monoclinic hafnium oxide (space group No. 14), complex formed by a missing O atom and a Ca-for-Hf substitution, charge 0, on the O site with 3 Hf at 2.04 to 2.14 Å, atom: O with 2 Hf at 1.97 to 2.06 Å and 1 Ca at 2.19 Å, 2.2 Å from the defect
functional: r2SCAN ΔSCF
remark: such values missed their lab check
O 1s binding energy shift with respect to the corresponding site in the pristine bulk: -0.66 eV
O 1s BE shift referenced to the mean over O sites in the pristine host: -0.91 eV
O 1s BE shift due to initial-state effects, relative to the same lattice site in the pristine bulk: -0.67 eV
final-state contribution to the O 1s core-level shift relative to the same site in the perfect crystal: 0.01 eV

a-In–Ga–Zn–O with cation ratio In:Ga:Zn = 1:2:1, O atom (neighbours Ga at 1.82 Å (which has 4 O), Ga at 1.86 Å (4 O), In at 2.18 Å (5 O)), pristine structure from quench run 5
functional: r2SCAN ΔSCF
remark: not checked against measurements; a learned potential made the glass
ΔE_B(O 1s) with respect to the pristine-film O average: 0.47 eV